Simulation summary

PBEsol+D3(BJ) gives BiK2LiCl6 in R3, No. 146 (remark: doubtful) an E_f of -1.72 eV per atom.